PBE gives Pb2CGe in #160 an energy of formation of 0.97 eV/atom. r2SCAN gives TiWO5 in #26 (remark: doubtful: it includes the strain energy of another functional's geometry) an energy of formation of -2.61 eV/atom. r2SCAN predicts that Mo2WSe9 in P-3m1 has an energy of formation of 0.16 eV/atom. LDA predicts that Mn5FeGe2 in Amm2 (remark: doubtful: it includes the strain energy of another functional's geometry) has an energy of formation of 0.33 eV/atom. PBEsol gives CrReO6 in P4mm an energy of formation of -1.58 eV/atom. r²SCAN+SOC predicts that C14 Laves phase BaMg2 (remark: doubtful: it includes the strain energy of another functional's geometry) has an energy of formation of -0.07 eV/atom. Experimentally, it has a formation enthalpy of -6.4 kJ/mol (Laves phase). PBE gives AuSbSSe in R3m (remark: doubtful: it includes the strain energy of another functional's geometry) an energy of formation of -0.09 eV/atom. PET-OMAD-S (machine-learned potential) predicts that SnC in #156 has an energy of formation of 0.75 eV/atom. r2SCAN gives C15 ZrV2 in Fd-3m an energy of formation of 0.08 eV/atom. PET-OMat-S (machine-learned potential) gives Zn2SeTe in P3m1 an energy of formation of -0.57 eV/atom. MACE-MPA-0 (machine-learned potential) predicts that ordered CuIn0.5Ga0.5O2 in #187 has an energy of formation of -1.33 eV/atom. PBEsol gives La6AlSb in P4/mmm an energy of formation of -0.43 eV/atom.